## γ-InSe (R3m) with As on 6.25% of the Se sites (1.1×10²¹ cm⁻³), bulk layered crystal, periodic array of neutral dopants, site beside 3 In (in its layer's lower half, along z), at the undoped r2SCAN+rVV10 lattice, site symmetry 3m, no spin-orbit coupling
TASK on r2SCAN+rVV10 geometries results
remark: the same calculation in HSE06 missed its lab check; another form is close in energy, and other methods may prefer it
rise of the absorption edge (undoped host with as many holes in rigid bands): 0.894 eV
optical effective mass (undoped host with as many holes in rigid bands): 0.694 m_e
unscreened plasma energy (undoped host with as many holes in rigid bands): 1.45 eV

## amorphous In-Ga oxide (In:Ga = 1:5), Ga atom (bonded to 4 O; 3.71 Å from the defect) at interstitial H (charge -1; as H on metal; nearest metals Ga at 1.5 Å, Ga at 2.7 Å, Ga at 2.8 Å, Ga at 2.9 Å and Ga at 3.1 Å)
LAK on r2SCAN geometries results
remark: such values missed their lab check; a learned potential made the glass; usually not the lowest form at this charge
quadrupole coupling C_Q of ⁷¹Ga: 19.1 MHz

## transition state of the gas-phase ligand exchange Rh(acac)(cod) + SiH(CH3)3 → RhH(cod) + Si(CH3)3(OC(CH3)(CHC(CH3)(O))), singlet path; acac: acetylacetonate, cod: 1,5-cyclooctadiene
ωB97X-D3(BJ) results
Si-O distance (forming bond): 2.12 Å
Si-O Mayer bond order (forming bond): 0.42

## hydroxylated monoclinic HfO2(001), with 7.6 bridging OH per nm², band of the antisymmetric Hf-O stretch of OH bonded to two Hf (mixed with the antisymmetric Hf-O stretch of O bonded to two Hf and Mo; 2 modes per cell) at the reacting site before the step O-H* + O-MoO2Cl* → (O)2MoO2* + HCl (earlier: MoO2Cl2 binds at O-H and loses Cl as HCl), 1.1 nm² cell
DFT-PBEsol results
remark: not checked against measurements; less sure, as it couples to atoms that were held; rough, from few k-points
infrared intensity (per cell, summed over both in-plane directions): 380 km/mol

## F-43m GaAs containing 3.4×10²⁰ cm⁻³ of Zr_Ga defects (1.56% of Ga sites), periodic array of neutral dopants, at the undoped r2SCAN lattice, no spin-orbit coupling
LAK on r2SCAN geometries results
remark: not checked against measurements
theoretical mean energy of the majority-spin Zr d level in the gap (above the valence band edge): 1.27 eV
theoretical bottom of the majority-spin Zr d level in the gap (above the valence band edge): 1.16 eV
theoretical top of the majority-spin Zr d level in the gap (above the valence band edge): 1.34 eV
filling of the majority-spin Zr d level in the gap: 50 %
share on Zr of the majority-spin Zr d level in the gap: 70 %

## Ga2O3 in the amorphous state, Ga atom (bonded to 4 O; 2.84 Å from the defect) at an O vacancy (charge +2; the missing O was bonded to 3 Ga; nearest metals Ga at 2.4 Å, Ga at 2.7 Å, Ga at 2.8 Å, Ga at 3.0 Å and Ga at 3.0 Å)
HSE06 on r2SCAN geometries results
remark: such values missed their lab check; a learned potential made the glass
quadrupole coupling C_Q of ⁷¹Ga: 23.3 MHz

## NH2/H-terminated Si(100)-(2×1) (one of each per dimer, all NH2 on the same side of the dimer row), Si atom (bonded to 4 Cl, and to N of the surface) of intact adsorbed SiCl4, coverage 0.85 per nm²
r2SCAN ΔSCF on r2SCAN+rVV10 geometries results
remark: its lab check passed, but had no case like this
initial-state part of the Si 2p3/2 shift (relative to the substrate's own line): 3.06 eV

## cubic GaAs, Si–Li defect pair (Si_As–Li_i), charge 0, C3v symmetry, atom: the defect's Si, with 4 Ga and 1 Li as neighbours
DFT (r2SCAN) results
on-site force constant (stiffest axis, with all other atoms held): 15.5 eV/Å²
on-site force constant (middle axis, with all other atoms held): 11.0 eV/Å²
on-site force constant (softest axis, with all other atoms held): 10.9 eV/Å²

## activated complex through which RhCl3 and GeH4 exchange ligands in the gas phase to form RhHCl2 and GeH3Cl, triplet path
ωB97X-D3(BJ) results
Ge-Cl distance (forming bond): 2.57 Å
Ge-Cl Mayer bond order (forming bond): 0.36

## reaction 8/3 CoAl(s) + Co(tmeda)Cl2(g) → 2 AlN(s) + 11/3 Co(s) + 2 C(s) + 1/3 [AlCl3]2(g) + 4 CH4(g), tmeda: tetramethylethylenediamine
RPBE//rev-vdW-DF2 results
remark: this method missed its lab check, putting depositions too far uphill
electronic reaction energy: -6.58 eV
reaction free energy with each gas at 1 bar (200 °C): -9.08 eV
reaction free energy with each gas at 1 bar (300 °C): -9.51 eV
reaction free energy with each gas at 1 bar (400 °C): -9.94 eV

## reaction TiCpCl3* → TiCl3* + (Cp)* on Al-terminated Al3Ti(110) precovered with 7.1 CH3 per nm², 1.4 nm² cell
optB88-vdW//rev-vdW-DF2 results
remark: the same calculation in rev-vdW-DF2 missed its lab check on clean surfaces' barriers; the layer has a lower arrangement that the search missed; the program warned about an electronic state; the layer rearranges into a lower form than its reference; the search may have missed a lower arrangement of the layer; the layer is metastable; only an estimate, as no saddle converged; it binds differently on the clean surface; the clean surface's value is doubtful
energy of the transition state less that on the clean surface, both relative to the gas: 3.53 eV

## amorphous Ga-Zn mixed oxide with a molar Ga-to-Zn ratio of 1:5, Zn atom (bonded to 4 O; 2.92 Å from the defect) at an O vacancy holding one H (charge -1; as H on metal; the missing O was bonded to 2 Ga and 1 Zn; nearest metals Ga at 1.6 Å, Zn at 2.0 Å, Ga at 2.9 Å, Zn at 3.0 Å and Zn at 3.3 Å)
LAK on r2SCAN geometries results
remark: such values missed their lab check; a learned potential made the glass; metals trap two of the electrons, and in HSE06 such forms are almost never as stable as charge +1
quadrupole coupling C_Q of ⁶⁷Zn: 48.0 MHz

## cubic Cu (Fm-3m), cleavage along a (100) plane decorated with F interstitials, 3.92 F per nm² or 1 per 4 primitive cells of the plane, neutral cell, cut between atomic planes 1.79 Å apart
DFT (r2SCAN) results
traction (at a rigid opening of 0.25 Å): 11.8 GPa
traction (at a rigid opening of 0.45 Å): 14.1 GPa
traction (at a rigid opening of 0.49 Å): 14.1 GPa
traction (at a rigid opening of 0.65 Å): 13.5 GPa
traction (at a rigid opening of 0.9 Å): 11.3 GPa
traction (at a rigid opening of 1.4 Å): 6.70 GPa

## the reaction Ta(CH3O)5(NH)* → Ta(CH3O)5* + NH* on N-terminated ε-TaN(10-11)
RPBE//rev-vdW-DF2 results
remark: this method puts whole depositions too far uphill
reaction energy (each species adsorbed separately): -1.12 eV

## amorphous In-Ga oxide (In:Ga = 2:1), O atom (bonded to 2 In and 1 Ga; 2.77 Å from the defect) at an O vacancy (charge +2; the missing O was bonded to 3 In and 1 Ga; nearest metals In at 2.4 Å, Ga at 2.5 Å, In at 2.5 Å, In at 2.6 Å and Ga at 3.3 Å)
DFT (r2SCAN) results
remark: such values missed their lab check; a learned potential made the glass; includes a lasting rearrangement of the glass
quadrupole coupling C_Q of ¹⁷O: 3.94 MHz
field-gradient asymmetry η: 0.50

## cubic NbC (Fm-3m), Pd at the C position, rich limits set by the pure elements or spontaneous vacancies, ignoring other compounds
optB86b-vdW on r2SCAN geometries results
remark: not checked against measurements
solution energy (Nb-rich, Pd from bulk Pd): 2.97 eV
solution energy (C-rich, Pd from bulk Pd): 3.09 eV

## the aqueous oxidation of the Si-Si bond of Si(SiH3)(OH)2-SiH3 (a cluster model of silicon) by H2O2, 6 further explicit waters, etchant at 1 mol/L, multistep oxidation
ωB97M-V/SMD//B3LYP-D4 results
remark: this method missed its lab check
electronic energy of the reactant complex relative to the separated reactants: -48.8 kJ/mol
electronic energy of the first transition state relative to the separated reactants (Si-O forms and H transfer): 12.0 kJ/mol
electronic energy of the intermediate relative to the separated reactants (adduct): 7.1 kJ/mol
electronic energy of the second transition state relative to the separated reactants (Si-O forms, Si-Si breaks, O-O breaks and H transfer): 30.1 kJ/mol
electronic energy of the product complex relative to the separated reactants: -601.0 kJ/mol

## alpha-Al2O3 (R-3c), Ge on Al's site next to Hf on Al's site, charge +1, spin 1/2, about C3 symmetry, nucleus: O with 4 Al at 1.86 to 1.98 Å, 4.91 Å from the atom with the most spin, mean of 3 alike
DD-PBE0 on HSE06 geometries results
remark: this charge is never the stable one
isotropic ¹⁷O hyperfine coupling a: -3.49 MHz
axial ¹⁷O hyperfine coupling b (A∥ = a + 2b): -0.80 MHz
quadrupole coupling eQVzz/h of ¹⁷O: 2.90 MHz
net spin on the atom (in its Voronoi cell): 0.004 electrons

## reaction HI* → H* + I* on Ru(0001) precovered with 1.9 chd per nm², 1.59 nm² cell, chd: 1,3-cyclohexadiene
optB88-vdW//rev-vdW-DF2 results
remark: the same calculation in rev-vdW-DF2 missed its lab check on clean surfaces' barriers; the clean surface's value is doubtful; the saddle is mainly another motion than the bond's breaking; the clean surface's cell may differ in width; the top lies below the separated reactants or products
energy of the transition state less that on the clean surface, both relative to the gas: 0.00 eV

## hydroxylated rutile SnO2(110), with 4.7 terminal OH and 4.7 bridging OH per nm², reaction O-Sn(OMe)3* + H2O → O-Sn(OH)(OMe)2* + MeOH (co-reactant's ligand exchange; following O-H* + Sn(OMe)4 → O-Sn(OMe)3* + MeOH; the grafted Sn is bonded to one O and one OH of the surface), 1.29 nm² cell
HSE06-D3(BJ)//r2SCAN+rVV10 results
remark: not checked against measurements; sensitive to the slab's thickness; the starting surface has a lower form
adsorption energy before reaction (negative if bound): -0.76 eV
reaction energy (from the separated reactants to the separated products): 0.04 eV
reaction energy (from the separated reactants to the separated products, at the best site found): -0.15 eV
reaction energy (from the separated reactants to the adsorbed products, before desorption): -0.47 eV
desorption energy of the gaseous product: 0.51 eV

## ordered Hf0.5Zr0.5O2 (Pc), Fe at the Hf position, net spin 5 μB at charge -1 and 4 μB at charge -2
r2SCAN + one-dimensional multiphonon theory with HSE06 coupling results
remark: the host also self-traps holes; other routes probably dominate; such values missed their lab check badly, and real capture can be far faster
direct multiphonon capture cross-section at 300 K (hole capture at charge -2): 3.9e-24 cm²

## MgAl2O4 spinel (Fd-3m), Cd on Al's site, in the growth that favours it most, with chemical potentials relative to the elements of -1.42 eV for Cd and -6.77 eV for Al
r2SCAN with HSE06 band edges results
remark: not converged with the cell's size; not checked against measurements
formation energy with Fermi level at valence band top (charge -1): 4.64 eV
formation energy with Fermi level at valence band top (charge -2): 12.57 eV
formation energy with Fermi level in mid gap: 1.05 eV

## reaction Co(EtCp)2* → Co(EtCp)* + (EtCp)* on Si-terminated CoSi2(111) precovered with 5.4 Cl per nm², 1.49 nm² cell
RPBE//rev-vdW-DF2 results
remark: the saddle has no imaginary mode on a rigid slab; DFT didn't follow the whole path; the saddle is mainly another motion than the bond's breaking; the clean surface's value is doubtful
energy of the transition state less that on the clean surface, both relative to the gas: 0.45 eV

## hexagonal TiB2 (P6/mmm), La diffusion by exchange with a vacancy, on Ti's site, paired with a vacancy of Ti
PBEsol on r2SCAN geometries results
remark: the same calculation in r2SCAN missed its lab check; may not be converged with the cell's size
activation energy of diffusion at a fixed vacancy concentration: 5.59 eV

## amorphous InGaZnO4 (cooled at 3 K/ps), Ga atom (bonded to 6 O; 3.77 Å from the defect) at interstitial H (charge -1; as H on metal; nearest metals In at 1.8 Å, Zn at 2.5 Å, Ga at 2.9 Å, In at 3.1 Å and Ga at 3.1 Å)
DFT (r2SCAN) results
remark: not checked against measurements; a learned potential made the glass; usually not the lowest form at this charge; includes a lasting rearrangement of the glass; without the cell's charged background, about 0.2 eV higher per unit of positive charge; with the core hole its sign may differ
initial-state Ga 1s binding-energy shift (relative to its element's mean in the defect-free film): -0.18 eV
initial-state Ga 1s binding-energy shift (relative to the same atom without the defect): -0.23 eV

## gaseous AlMe, name: methylaluminium
G0W0@ωB97X-D3(BJ)//ωB97X-D3(BJ) results
binding energy of occupied level 1 (counted from the highest, with levels of like energy grouped): 7.9 eV

## wurtzite AlN, Au at the Al position, charge 0, spin 1, about C1 symmetry, nucleus: N with 3 Al at 1.83 to 1.88 Å and 1 Au at 2.12 Å, 2.12 Å from the atom with the most spin
PBEsol on HSE06 geometries results
isotropic ¹⁴N hyperfine coupling a: 2.89 MHz
axial ¹⁴N hyperfine coupling b (A∥ = a + 2b): 4.03 MHz
quadrupole coupling eQVzz/h of ¹⁴N: 2.54 MHz
net spin on the atom (in its Voronoi cell): 0.206 electrons

## amorphous In-Ga-Zn oxide (In:Ga:Zn = 2:1:1), metal atom (of those within 4 Å) whose 1s level changes most at interstitial H (charge +1)
LAK ΔSCF on r2SCAN geometries results
remark: not checked against measurements; a learned potential made the glass; some sites aren't minima in HSE06; some sites include a lasting rearrangement of the glass
scatter (1σ) of the core-level Zn 2p binding-energy shift (over 7 sites where that is Zn): 0.23 eV

## amorphous In-Ga mixed oxide with a molar In-to-Ga ratio of 3:1, O atom (bonded to 2 In and 2 Ga; 3.38 Å from the defect) at an O vacancy (charge +2; the missing O was bonded to 2 In and 1 Ga; nearest metals In at 2.3 Å, Ga at 2.3 Å, In at 2.4 Å, Ga at 3.2 Å and In at 3.4 Å)
DFT (r2SCAN) results
remark: such values missed their lab check; a learned potential made the glass; includes a lasting rearrangement of the glass
quadrupole coupling C_Q of ¹⁷O: 2.00 MHz
field-gradient asymmetry η: 0.68

## gaseous Nb(OEt)4, name: tetraethoxoniobium
binary-encounter-Bethe (BEB) theory on G0W0 levels//ωB97X-D3(BJ) results
remark: not checked against measurements
total electron-impact ionization cross section at 50 eV: 34.1 Å²
total electron-impact ionization cross section at 70 eV: 36.6 Å²
total electron-impact ionization cross section at 100 eV: 36.0 Å²
total electron-impact ionization cross section at 200 eV: 29.1 Å²
total electron-impact ionization cross section at 500 eV: 17.3 Å²
total electron-impact ionization cross section at 1000 eV: 10.6 Å²

## IrSi (Pnma), Na on Ir's site, rich limits set by the pure elements or spontaneous vacancies, ignoring other compounds
optB86b-vdW on r2SCAN geometries results
remark: not checked against measurements
solution energy (Ir-rich, Na from bulk Na): 2.14 eV
solution energy (Si-rich, Na from bulk Na): 0.84 eV

## c-In2O3, C–F defect pair (C_O–F_O), charge -1, C1 symmetry, local vibrational mode: the 2nd highest of 3
HSE06 at r2SCAN's lattice results
remark: its lab check passed, but had no case like this; may lie within the host's longitudinal optical band
harmonic wavenumber: 671 cm-1